Computed values

PBEsol run on Y2SbTe [R-3m] finished: electronic DOS in a window of about ±0.4 eV centered on the Fermi energy = 0.393 states/eV per atom